Computed values

crystal & case & theory & remark & ground-state Bader charge of Hf [e] & QTAIM charge of Hf in the presence of the core hole, including the hole's charge [e] & number of electrons gained by the adsorbate on core-hole formation from Bader analysis, which overestimates the charge transfer \\
\hline
surface-hydroxylated m-HfO2(-111) (2.3 OH_t and 2.3 OH_br per nm²) & Hf atom (in C2H6HfO2; bonded to 2 O, and to 3 O of the surface) of the adsorbed product of the step O-H* + O-Hf(OMe)3* → (O)2Hf(OMe)2* + MeOH (earlier: Hf(OMe)4 monomer binds at O-H and loses OMe as MeOH), surface concentration Γ = 0.76 nm⁻² & r2SCAN on r2SCAN+rVV10 geometries & the product may have lower forms & 2.54 & 2.68 & 0.54 \\